{"formula": "ScAlO3", "sg": "R-3c", "case": "at 20 GPa", "xc": "LDA", "computed direct band gap [eV]": 4.089}
{"formula": "tetragonal Ga₆P₅As", "sg": "P4̄m2", "case": "+0.5% uniaxial strain along [100]", "xc": "PBEsol+SOC", "computed direct band gap [eV]": 1.325}
{"formula": "orthorhombic BaSi₆N₈", "sg": "Imm2", "case": "+1% biaxial strain in the (100) plane", "xc": "HSE06@PBE", "computed direct band gap [eV]": 4.929}
{"formula": "monoclinic Cs₄As₃Cl₃", "sg": "Cm", "case": "-2% biaxial strain in the (001) plane", "xc": "HSE06@PBE", "computed direct band gap [eV]": 1.034}
{"formula": "rhombohedral AsAlO₃", "sg": "R3m", "case": "at 6 GPa", "xc": "HSE06@PBE", "computed direct band gap [eV]": 5.647}
{"formula": "rhombohedral KYS₂", "sg": "R3̄m", "case": "+1.5% uniaxial strain along [11-20], other dimensions held", "xc": "WC", "computed direct band gap [eV]": 2.882}
{"formula": "orthorhombic SiGeO₄", "sg": "Cmmm", "xc": "HSE03", "computed direct band gap [eV]": 4.822}
{"formula": "trigonal AlInGa₂O₆", "sg": "P3̄m1", "xc": "HSE06@PBE", "computed direct band gap [eV]": 3.573}
{"formula": "monoclinic Bi₂Sb₂Se₃Te₃", "sg": "Cm", "case": "at 4.5 GPa", "xc": "r2SCAN+D4", "computed direct band gap [eV]": 0.202}
{"formula": "tetragonal Ge₃Si", "sg": "P4̄m2", "case": "+1.5% uniaxial strain along [100], other dimensions held", "xc": "GFN1-xTB (tight binding)", "computed direct band gap [eV]": 0.188}
{"formula": "tetragonal GaBP₂", "sg": "P4̄m2", "case": "-1% biaxial strain in the (001) plane", "xc": "B3LYP", "computed direct band gap [eV]": 2.156}
{"formula": "trigonal Al₂PSb", "sg": "P3m1", "xc": "HSE06", "computed direct band gap [eV]": 0.864}
{"formula": "trigonal Mg₄SeTe₃", "sg": "P3m1", "case": "-1.5% biaxial strain in the (0001) plane, other dimensions held", "xc": "GW (G₀W₀@PBE)", "computed direct band gap [eV]": 3.385}
{"formula": "tetragonal KYTi₂O₆", "sg": "P4/mmm", "xc": "r2SCAN", "computed direct band gap [eV]": 2.525}
{"formula": "Sc3GaAl2N6", "sg": "Cm", "case": "+2.25% shear strain between [100] and [001]", "xc": "r2SCAN", "computed direct band gap [eV]": 3.239}
{"formula": "tetragonal InGa₃As₄", "sg": "P4̄m2", "xc": "PBE0", "computed direct band gap [eV]": 1.689, "expt.": "In0.25Ga0.75As (alloy, F-43m): band gap 1.18 eV (film, strained on GaAs, optical measurement)"}